Q: What does optB88-vdW//rev-vdW-DF2 give for HCOOH* dissociation to CHOH* and O* on the Ru(0001) surface with 1.3 preadsorbed EtCp ligands per nm² (1.59 nm² cell) (remark: not checked against measurements; an adsorbed state may be short-lived)?
A: The reaction energy at infinite separation of the adsorbed species is -0.55 eV.

Q: What does r2SCAN+rVV10//rev-vdW-DF2 give for CHCCHC(ads) → 2 CHC(ads) on Cu(111) (remark: not checked against measurements)?
A: The reaction energy at infinite separation of the adsorbed species is 0.05 eV.